Task: estimate the PW6B95-D3(BJ)//ωB97X-D3(BJ) result for the gas-phase proton-transfer ligand exchange between MoO2F2 and (CH3)3CNH2 forming MoO2((CH3)3CNH)F + HF (remark: the same calculation in ωB97M-V missed its lab check on activation energies).
Answer: activation enthalpy ΔH‡ at 298 K for the singlet pathway from isolated reactants 18.9 kJ/mol

Task: estimate the PBE0-D3(BJ)//ωB97X-D3(BJ) result for the protolytic elimination of HF from Mo(CH3O)F5 + CH3OH to form Mo(CH3O)2F4 in the gas phase (remark: the same calculation in ωB97M-V missed its lab check on activation energies).
Answer: activation enthalpy ΔH‡ at 298 K for the singlet pathway from isolated reactants 37.6 kJ/mol

Task: estimate the PBE0-D3(BJ)//ωB97X-D3(BJ) result for the gas-phase ligand exchange Cu(P(CH3)3)(acac) + SiH2Cl2 → Cu(P(CH3)3)Cl + SiH2ClOC(CH3)(CHC(CH3)(O)) (acac: acetylacetonate) (remark: not checked against measurements).
Answer: activation enthalpy ΔH‡ at 298 K for the singlet pathway from isolated reactants 4.5 kJ/mol

Task: estimate the PW6B95-D3(BJ)//ωB97X-D3(BJ) result for the gas-phase protolysis Pt(CH3)2(cod) + CH3CH(CH3)OH → Pt(CH3CH(CH3)O)(CH3)(cod) + CH4 (cod: 1,5-cyclooctadiene) (remark: the same calculation in ωB97M-V missed its lab check on activation energies).
Answer: activation enthalpy ΔH‡ at 298 K for the singlet pathway from isolated reactants 120.8 kJ/mol

Q: What does CCSD(T)//ωB97X-D3(BJ) give for the protolytic elimination of HF from RuF5 + HCOOH to form Ru(HCOO)F4 in the gas phase (remark: the same calculation in ωB97M-V missed its lab check on activation energies; its basis overbinds saddles with such heavy atoms, so the barrier is probably too low)?
A: The ΔH‡ for the quartet channel at T = 298 K referenced to the isolated reactants is -65.1 kJ/mol.

Task: estimate the r2SCAN-D4//ωB97X-D3(BJ) result for the metathesis reaction TaH3I2 + SiH4 → TaH4I + SiH3I in the gas phase (remark: not checked against measurements; the saddle lies below the separated products).
Answer: activation enthalpy ΔH‡ at 298 K for the singlet pathway from isolated reactants 48.0 kJ/mol

Task: estimate the PBE0-D3(BJ)//ωB97X-D3(BJ) result for the protolytic elimination of HCl from SiHCl3 + PH3 to form PH2SiHCl2 in the gas phase (remark: the same calculation in ωB97M-V missed its lab check on activation energies).
Answer: activation enthalpy ΔH‡ at 298 K for the singlet pathway from isolated reactants 139.7 kJ/mol

Q: What does r2SCAN-D4//ωB97X-D3(BJ) give for the protolytic elimination of CH4 from AlH(CH3)Cl + H2 to form AlH2Cl in the gas phase (remark: the same calculation in ωB97M-V missed its lab check on activation energies)?
A: The activation enthalpy ΔH‡ at 298 K for the singlet pathway from isolated reactants is 103.2 kJ/mol.

Task: estimate the r2SCAN-D4//ωB97X-D3(BJ) (ωB97X-V for some structures) result for the gas-phase protolysis Ru(CH3)Cp(CO)2 + HCOOH → Ru(HCOO)(CH3)(CO)2 + CpH (remark: the same calculation in ωB97M-V missed its lab check on activation energies; part of the path wasn't followed, so the barrier may be higher).
Answer: activation enthalpy ΔH‡ at 298 K for the singlet pathway from isolated reactants 108.7 kJ/mol

Task: estimate the ωB97M-V//ωB97X-D3(BJ) result for the gas-phase oxidative addition Ir(EtCp)(CO) + CH3OH → IrH(CH3O)(EtCp)(CO) (remark: this method missed its lab check on activation energies; strong spin-orbit coupling is left out).
Answer: activation enthalpy ΔH‡ at 298 K for the singlet pathway from isolated reactants -39.5 kJ/mol

Task: estimate the PW6B95-D3(BJ)//ωB97X-D3(BJ) result for the protolytic elimination of HF from Nb(OH)2F3 + H2O to form Nb(OH)3F2 in the gas phase (remark: the same calculation in ωB97M-V missed its lab check on activation energies; the saddle lies below the separated products; a lower saddle may exist).
Answer: activation enthalpy ΔH‡ at 298 K for the singlet pathway from isolated reactants 8.5 kJ/mol

Task: estimate the ωB97M-V//ωB97X-D3(BJ) result for the insertion reaction RhH(CO)4 + SiCl2 → Rh(SiHCl2)(CO)4 in the gas phase (remark: this method missed its lab check on activation energies).
Answer: activation enthalpy ΔH‡ at 298 K for the singlet pathway from isolated reactants 68.4 kJ/mol